Calculations on an O atom (bonded to 3 Ga at 1.89 to 1.94 Å) (the lower in coupling of 2 such) in amorphous Ga-Zn oxide (Ga:Zn = 5:1) (defect-free, quenched sample 6) with r2SCAN (remark: such values missed their lab check; a learned potential made the glass) yield a ¹⁷O quadrupole coupling C_Q (eQV_zz/h) of 4.50 MHz and an electric-field-gradient (EFG) asymmetry η of 0.45.
Calculations on an O atom (of a hydroxyl; neighbours In at 2.13 Å (which has 6 O), In at 2.16 Å (6 O); H at 0.985 Å; 0.98 Å from the defect) at interstitial H (charge +1; as a hydroxyl; nearest metals In at 2.5 Å, In at 2.6 Å, In at 2.7 Å, In at 2.7 Å and Ga at 3.2 Å) in amorphous In-Ga oxide (In:Ga = 2:1) with r2SCAN with a full core hole (remark: such values missed their lab check; a learned potential made the glass) yield a chemical shift of the O K absorption edge onset vs. the same atom with the defect absent of 1.42 eV and an O K-edge XANES centroid shift (same atom, with defect minus without) of 0.91 eV.
With RPBE on r2SCAN geometries, we obtain for Sb diffusing by the vacancy mechanism in RhAl in Pm-3m, #221 (substituting for Al, as a complex with a vacant Al site) (remark: not checked against measurements; an upper bound; activation energies built on it missed their lab check) a barrier to long-range 3D migration of 2.05 eV and an energy of the highest solute–vacancy exchange transition state above the lowest-energy solute–vacancy pair of 1.97 eV.
Calculations on a surface Si atom (bonded to 3 N, and to C of the adsorbate; 0.2 Å below the adsorbate-free surface's top heavy atom; Si-N 1.71 to 1.88 Å, Si-adsorbate C 1.83 Å) beside reacted hexafluorobutadiene (split into C2F3 (on N and Si), C2F2 (on N and Si) and F (on Si)) on clean (0001) surface of β-Si3N4 (at a coverage of 0.67/nm²) with PBEsol ΔSCF on r2SCAN+rVV10 geometries (remark: its lab check passed, but had no case like this; the surface is metastable, as it has a lower form; other products may be lower) yield a Si 2p3/2 binding energy (referenced to the vacuum level of the adsorbate-free surface, calibrated to one measured line) of 107.71 eV and a Si 2p3/2 binding energy shift relative to the substrate peak of 0.99 eV.
With r2SCAN-D4/SMD//B3LYP-D4 with no outer waters, we obtain for the aqueous conversion of [Bi(C2H3O2)(OH)(H2O)4]⁺ (pentagonal pyramidal, singlet, ligand bound by 1 carboxyl O) to [Bi(C2H3O2)(OH)(H2O)2]⁺ (square pyramidal, singlet, ligand bound by 2 carboxyl O) (balanced by liquid water; ligand, in any protonation state: acetate) (remark: not checked against measurements) a ΔG° at 25 °C of -5.6 kJ/mol.
With harmonic transition-state theory on RPBE//rev-vdW-DF2, we obtain for the dissociation of adsorbed CH3CH into adsorbed CH3C and H on the Hf/N-terminated HfN(100) surface a log₁₀ of the forward rate constant k_f (s⁻¹) at 200 °C of -3.7, a log₁₀ of the forward rate constant k_f (s⁻¹) at 300 °C of -0.8, a log₁₀ of the forward rate constant k_f (s⁻¹) at 400 °C of 1.2 and a log10 of the site-normalized backward rate constant in s⁻¹ at unit coverages, 300 °C of 4.6.
With G0W0@ωB97X-D3(BJ)//ωB97X-D3(BJ), we obtain for gaseous SH(OEt) (name: ethoxohydridosulfur) (remark: not checked against measurements) a binding energy of occupied level 10 counted down from the HOMO, degenerate levels counted once of 20.6 eV, a binding energy of occupied level 11 counted down from the HOMO, degenerate levels counted once of 22.3 eV, a binding energy of occupied level 12 counted down from the HOMO, degenerate levels counted once of 24.9 eV and a binding energy of occupied level 13 counted down from the HOMO, degenerate levels counted once of 32.2 eV.
Calculations on the band of the Hf-Cl stretch of Cl bonded to Hf (mixed with the antisymmetric Hf-O stretch of OH bonded to two Hf; one mode per cell) at the reacting site after the step O-H* + HfCl4 → O-HfCl3* + HCl on a-HfO2 (6.7 OH/nm²) (cell area 1.2 nm²) with rev-vdW-DF2 (remark: such values missed their lab check in r2SCAN+rVV10; one small patch, and a learned potential made the glass; the product may have lower forms; less sure, as it couples to atoms that were held) yield a harm. freq. of 362 cm⁻¹.
With r2SCAN+rVV10, we obtain for one Sb atom on an ideal, vacancy-free InSe ML membrane (freestanding) (most stable binding configuration) an atom-to-midplane distance of the sheet of 0.00 Å, an atoms-in-molecules (AIM) charge on Sb of -0.54 e, a Hirshfeld spin population of Sb, N↑ − N↓ of 0.58 Bohr magnetons, a net magnetic moment (spin) of 1 Bohr magnetons and a shortest antimony–indium distance of 2.69 Å.
With rev-vdW-DF2, we obtain for HI* dissociation into H* and I* on F-covered Rh(111) (11.9 F atoms nm⁻²) (surface cell area 1.01 nm²) (remark: this method missed its lab check on clean surfaces' barriers; any barrier to entering the layer is left out; no saddle, as the path falls straight to the products) a maximum energy along the proposed reaction path, relative to the gas-phase reactant of -0.49 eV.
Calculations on the reaction Mo(N(CH3)2)4* + H* → Mo(N(CH3)2)3* + HN(CH3)2* on Si-terminated hexagonal MoSi2(10-11) with harmonic transition-state theory on r2SCAN+rVV10//rev-vdW-DF2 (remark: the same calculation in rev-vdW-DF2 missed its lab check on barriers; only an estimate, as no saddle converged; further bonds break past the saddle) yield a log10 k_fwd (s⁻¹ per site, unit coverages) at 200 °C of 2.4, a log10 k_fwd (s⁻¹ per site, unit coverages) at 300 °C of 4.7, a log10 k_fwd (s⁻¹ per site, unit coverages) at 400 °C of 6.3 and a log10 of the site-normalized backward rate constant in s⁻¹ at unit coverages, 300 °C of -7.9.
Calculations on Ag on Zn's site next to a vacancy of Zn in wurtzite ZnO in P63mc (charge 0, spin 1/2, about Cs symmetry, nucleus: O with 4 Zn at 1.97 to 1.98 Å, 2.98 Å from the atom with the most spin, mean of 2 alike) with PBEsol on HSE06 geometries (remark: not a gapped ground state in this method) yield an a_iso(¹⁷O) of -0.57 MHz, a uniaxial hyperfine constant b of the oxygen-17 nucleus (A∥ = a + 2b) of -4.67 MHz, a C_Q(¹⁷O) of -0.52 MHz and a Voronoi spin population of the atom of 0.030 electrons.
Calculations on HNMe2 adsorbed on hydroxylated α-Al2O3(0001), with 5.1 terminal OH and 5.1 bridging OH per nm² (molecular adsorption, coverage 0.73 nm⁻²) with r2SCAN+rVV10 (remark: at best metastable, as a reacted form is lower in r2SCAN+rVV10; a bond of the surface opens) yield an adsorbate net charge from Bader analysis of 0.03 e and a vacuum level shift ΔE_vac due to adsorption of -1.02 eV.
Calculations on an O atom (bonded to 1 In, 2 Ga and 1 Zn; 3.66 Å from the defect) at interstitial H (charge -1; as H on metal; nearest metals Zn at 1.8 Å, In at 2.0 Å, Zn at 2.6 Å, Ga at 2.8 Å and Ga at 2.9 Å) in amorphous In-Ga-Zn oxide (In:Ga:Zn = 1:3:2) with LAK on r2SCAN geometries (remark: such values missed their lab check; a learned potential made the glass; usually not the lowest form at this charge) yield a ¹⁷O quadrupole coupling C_Q (eQV_zz/h) of -2.09 MHz.
Calculations on the etch step Br2(g) → Br (on 1 As) + Br (on 1 In) (Br2 breaking its Br-Br bond) on bare InAs(110) (1.57 nm² cell) with r2SCAN+rVV10 yield an outward dipole moment of the cell with the products adsorbed, relative to the unreacted surface of -0.40 e Å.
With a collision-limit estimate on r2SCAN-D4//PBE0-D3(BJ), we obtain for the gas-phase reaction LaCp3 → LaCp2 + Cp (remark: not checked against measurements) an upper-limit estimate of log10(k_∞ / s⁻¹) at T = 200 °C of -22.2, an upper-limit estimate of log10(k_∞ / s⁻¹) at T = 300 °C of -14.5 and an upper-limit estimate of log10(k_∞ / s⁻¹) at T = 400 °C of -9.2.
With LC-ωPBE-D3(BJ)/SMD//B3LYP-D4, we obtain for the aqueous reaction between the OH⁻ anion and SiH(SiH3)(OH)-H (a cluster analogue of silicon) that breaks the Si–H bond (microsolvated by 3 extra waters, 1 mol/L etchant, associative route) (remark: this method missed its lab check) a Gibbs free energy of activation ΔG‡ at 25 °C for the greatest climb from the reactants or any previously reached minimum of 54.1 kJ/mol and a log10 of the reaction rate per bond in 1/s from the Eyring equation at 25 °C with 1 M etchant of 3.3.
With BEEF-vdW on rev-vdW-DF2 geometries, we obtain for an ordered monolayer of the thiol C12H23F3S (R-SH → RS* + ½ H2, R = 12,12,12-trifluorododecyl) on clean Ni(111) (1-molecule cell, 3.85 molecules/nm²) (remark: not checked against measurements) an energy change per molecule on reaction of the gas with the uncoated surface (negative if energy is released) of -1.71 eV and a Φ_bare of 5.28 eV.
With r2SCAN, we obtain for cleavage through a sheet of interstitial C in the (10-10) plane of TaN in P-6m2 (WC-type structure, 2.95 C per nm² or 1 per 4 primitive cells of the plane, neutral cell, cut between atomic planes 1.70 Å apart, with N outermost on one side and Ta on the other, with C on the relaxed surface after cleaving, on the side cut with Ta outermost) (remark: r2SCAN probably overstates the clean faces' magnetism) a partial charge on carbon from Bader analysis of -1.55 e, a closest C-Ta contact of 2.026 Å and a C height above the topmost host atom of -2.03 Å.
With HSE06, we obtain for a N-on-O antisite next to a B-on-Si substitution (NO–BSi) in Si2N2O in Cmc2_1, #36 (charge -1, spin 1/2, about C1 symmetry, nucleus: N with 1 B at 1.51 Å and 1 Si at 1.69 Å, part of the defect and with the most spin) an isotropic hyperfine parameter A_iso of ¹⁴N of 28.4 MHz, a ¹⁴N anisotropic hyperfine constant b (A∥ = a + 2b) of 38.7 MHz, a ¹⁴N nuclear quadrupole coupling constant of 5.30 MHz, an EFG asymmetry (V_xx − V_yy)/V_zz of 0.68, a Voronoi spin population of the atom of 0.834 electrons and a site-projected net spin of s character (PAW sphere) of 0.021 electrons.
Calculations on F transfer from adsorbed SiFI3 to the Si/Ti-terminated C54-TiSi2(131) surface (unit cell with a < b < c) to give SiI3* and F* with optB88-vdW//rev-vdW-DF2 (remark: the same calculation in rev-vdW-DF2 missed its lab check; the path may rise further; it probably has a faster way to split; only an estimate, as no saddle converged) yield an apparent activation energy relative to the gas-phase reactant of -2.04 eV.
Calculations on TDMAZ adsorbed on the bare Al(111) surface (molecular adsorption, coverage 0.91 nm⁻²) with rev-vdW-DF2 (remark: the same calculation in r2SCAN+rVV10 missed its lab check) yield an adsorbate binding energy E_b (more negative = stronger binding) of -1.92 eV.
Calculations on He at an interstitial site (He_{i}) in TiAl3 in I4/mmm, #139 (lowest-energy site, He coordinated by 1 Ti and 4 Al, relative to He gas) with PBEsol on rescaled r2SCAN geometries (remark: not checked against measurements) yield a solution energy without ZPE correction of 3.19 eV and a solution energy including r2SCAN zero-point energy of 3.30 eV.
With DD-RSH-CAM, we obtain for a Se-on-S substitution (SeS) in wurtzite CdS in P6_3mc, #186 a nearest-neighbor Se-S distance (charge state +2) of 2.25 Å and an off-center distance of the Se dopant, charge state +2 of 0.93 Å.
With G0W0@ωB97X-D3(BJ)//ωB97X-D3(BJ), we obtain for gaseous ZnEt(OMe) (name: ethyl(methoxo)zinc) (remark: not checked against measurements) a binding energy of occupied level 8 counted down from the HOMO, degenerate levels counted once of 14.9 eV, a binding energy of occupied level 9 counted down from the HOMO, degenerate levels counted once of 15.2 eV, a binding energy of occupied level 10 counted down from the HOMO, degenerate levels counted once of 17.0 eV, a binding energy of occupied level 11 counted down from the HOMO, degenerate levels counted once of 17.1 eV, a binding energy of occupied level 12 counted down from the HOMO, degenerate levels counted once of 17.1 eV and a binding energy of occupied level 13 counted down from the HOMO, degenerate levels counted once of 20.2 eV.
Calculations on a native N interstitial next to a native N interstitial (N_{i}–N_{i}) in AlN (charge -1, C1 symmetry, local vibrational mode: the highest of 3 found about its light atoms, mainly a stretch of N-N) with r2SCAN (remark: the defect has a further local mode, which wasn't calculated) yield a harm. freq. of 1264 cm⁻¹ and an ω_harm (¹⁴N → ¹⁵N at both defect N sites) of 1222 cm⁻¹.
With r2SCAN on HSE06 geometries, we obtain for a Pd-on-In substitution (PdIn) in cubic In2O3 (charge 0, spin 1/2, on the In site with 6 O at a mean 2.18 Å, about Ci symmetry, nucleus: In with 6 O at 2.14 to 2.24 Å, 3.35 Å from the atom with the most spin, mean of 2 alike, the higher in axial coupling's size of 2 such) a Voronoi spin population of the atom of 0.000 electrons.
Calculations on Au_4/F-TiN(111) (full F layer on the next N sites) (minimum-energy surface-parallel geometry) with r2SCAN+rVV10 (remark: an idealized termination) yield a minimum Au-Au interatomic distance in the cluster of 2.61 Å, a shortest distance to a surface F atom of 3.15 Å, a Σq_Bader over the cluster atoms of 0.00 e, a sum of the Hirshfeld spin moments of the cluster atoms of 0.0 Bohr magnetons and an energy to detach the cluster from the support with its shape held frozen (positive if bound) of 0.74 eV.
Calculations on a Be-on-Ce substitution (BeCe) in ceria (CeO2) in Fm-3m, #225 with r2SCAN yield a nearest-neighbor Be-O distance (charge state -2) of 1.58 Å and an off-center distance of the Be dopant, charge state -2 of 1.19 Å.
With r2SCAN, we obtain for the Ga vacancy next to a B-on-Ga substitution (VGa–BGa) in GaN (most stable configuration of each charge state) (remark: not checked against measurements) a ΔV_rel (q = -1, E_F = E_V) of -10.7 Å3, a relaxation volume for q = -1, E_F at the CBM of -16.4 Å3, a rate of change of the formation energy with equibiaxial tensile strain in (001), charge -1, Fermi level at the top of the valence band of 219 meV/%, a dE_f/dε for uniaxial stress ∥ [100] (ε > 0 in tension, q = -1, E_F = E_VBM, min. over orientations) of 31 meV/% and an upper limit over orientations of the formation energy vs. tensile strain slope, uniaxial stress along [100], charge -1, Fermi energy at the valence band edge of 101 meV/%.
With HSE06, we obtain for an Al vacancy near the interface of pseudomorphic Al0.25Ga0.75N on GaN(0001) (interface 1 (Ga-polar (0001) GaN vs Al0.25Ga0.75N), 1.6 Å into Al0.25Ga0.75N, 4 N nearest neighbours) (remark: one site in one model; the defect moves or rebonds away from this site; this method missed its lab check) an isotropic 14N hyperfine parameter at the most spin-polarized atom in charge state +2 of 66.1 MHz.
With RPBE, we obtain for a Si dangling bond back-bonded to three O atoms near the Si(001)/SiO2 interface, model 3 (3.6 Å into the amorphous SiO2 from interface 2, total charge 0, reaction: Si-H + H2O → Si-OH + H2) (remark: one path at one site in one model; not checked against measurements) an energy of the initial state with respect to a lone neutral passivated site and a free H2O molecule of 0.26 eV, a saddle-point energy measured from the neutral passivated site and a gas-phase H2O molecule at infinite separation of 1.68 eV and a product-state energy referenced to the isolated neutral passivated defect and gaseous H2O of -0.40 eV.